## interstitial O in amorphous InGaZnO4 (cooled at 270 K/ps), at a site where it rests at charge 0 as a peroxide ion, with O bonded to Ga at 2.10 Å, In at 2.19 Å, Ga at 2.28 Å, and O bonded to In at 2.22 Å, In at 2.24 Å
r2SCAN results
remark: a learned potential made the glass; not checked against measurements, and a related check on crystals missed; a single hole may be bound too weakly; one site in one model; includes a lasting rearrangement of the glass
effective U parameter (correlation energy): 0.15 eV

## Si3Ge (P-4m2) containing 1.5×10²¹ In atoms/cm³ in place of 12.5% of the Ge atoms, ordered alloy, neutral dopants in a periodic supercell, undoped r2SCAN lattice parameters, without SOC
TASK on r²SCAN geometries results
remark: not checked against measurements
EV − EF (undoped host with the same number of holes in jellium): 0.478 eV

## Si(111) covered by 1 ML H (one per top Si atom), etch step (*Si)3SiH + HF(g) + NH3(g) → (*Si)3SiF + H2(g) + NH3(g) (HF replacing H, with NH3 as the proton's relay), lateral cell area of 1.15 nm²
transition-state theory on ωB97M-V//r²SCAN+rVV10 with a CCSD(T) cluster correction results
remark: r2SCAN+rVV10 missed its lab check on barriers
log10 of the rate coefficient in s⁻¹ for crossing the activation barrier from the adsorbed state, 25 °C: -5.4
log10 of the rate coefficient in s⁻¹ for crossing the activation barrier from the adsorbed state, 250 °C: 1.6
log10 of the rate coefficient in s⁻¹ for crossing the activation barrier from the adsorbed state, 600 °C: 5.2

## alpha-quartz silicon(IV) oxide [P3_221], Sn dopant on a Si site (SnSi), charge -1, spin 1/2, about C1 symmetry, nucleus: O with 2 Si at 1.61 to 1.62 Å, 3.33 Å from the atom with the most spin
HSE06 results
remark: a lower, rearranged state exists
local p-channel spin population (PAW-sphere projection): 0.007 electrons

## elementary step HF_ad → F_ad + H_ad on the Ru(0001) surface in the presence of 3.9 coadsorbed CO per nm², simulation cell of 1.02 nm² in the surface plane
RPBE//rev-vdW-DF2 results
remark: it binds differently on the clean surface
transition-state energy relative to that on the clean surface, both referenced to the gas phase: 0.06 eV

## a free-standing (011) film of 8 cation layers cut from polar orthorhombic (Pca21) HfO2, polar axis c, with 3 H2O taken up on each face per 37 Å² cell
r²SCAN+rVV10 results
remark: the same calculation in HSE06 missed its lab check; sensitive to the arrangement of H; the k-mesh can miss a band edge
IP (bulk VBM, P⁺ surface): 5.42 eV
depth of the bulk valence band maximum below the vacuum level of the negative polar face: 7.93 eV

## (0001)-oriented β-Si3N4 with 6.0 NH2 and 6.0 NH surface species per nm², band of the Si-N stretch of NH2 bonded to Si (mixed with the motion of the slab's own bonds; 3 modes per cell) at the reacting site after the step N-H* + MoF6 → N-MoF5* + HF, lateral cell size 1.5 nm²
r²SCAN+rVV10 results
remark: such values missed their lab check in r2SCAN+rVV10; the product may have lower forms
intensity-weighted centroid of the harmonic frequencies: 860 cm⁻¹
harmonic frequency with H replaced by D: 819 cm⁻¹

## one Pd atom filling a monovacancy 4.4 Å beneath the Ir(111) surface
r²SCAN+rVV10 on rescaled rev-vdW-DF2 geometries results
remark: the same calculation in rev-vdW-DF2 missed its lab check on pure metals
energy to replace one iridium atom with palladium using the elemental solids as reservoirs: 0.43 eV

## bare molybdenum(110), reaction HfCl4 → HfCl4* (between the inhibitors) at a full inhibitor layer of trimethoxy(propyl)silane (bound by Si(nPr)(OMe)3 → SiC5H13O2* + CH2O* + ½ H2; 2.0 per nm²), lateral cell area: 1.54 nm²
r²SCAN+rVV10 results
remark: not checked against measurements; the inhibitors move aside, over an unknown barrier
final-state energy with products adsorbed, relative to reactants at infinite separation: -1.95 eV

## the gas-phase reaction HfCpCl3 + Si(CH3)(OSiH3)3 → Hf(CH3)CpCl2 + SiCl(OSiH3)3, second reactant: a molecular model of a methyl; surface modeled: a low-k organosilicate
PW6B95-D3(BJ)//ωB97X-D3(BJ) results
remark: not checked against measurements
enthalpy change of the reaction at 298 K: 106.2 kJ/mol

## PtCl2(CO)2···CH3OH precursor complex on the gas-phase oxidative-addition pathway to PtH(CH3O)Cl2(CO)2, spin-zero state
PW6B95-D3(BJ)//ωB97X-D3(BJ) results
remark: not checked against measurements
H(298 K) − ΣH(free reactants, 298 K): -22.9 kJ/mol

## Si vacancy near the interface of coherently strained Si0.75Ge0.25 on a Si(001) substrate, 0.7 Å into Si from interface 1, 4-fold Si-coordinated site
TASK results
remark: one site in one model; a nearby site is lower; a lower state of another sort isn't counted; the same calculation in HSE06 missed its lab check
(0/-1) charge transition level above the VBM of Si0.75Ge0.25: 0.36 eV
(-1/-2) charge transition level above the VBM of Si0.75Ge0.25: 0.34 eV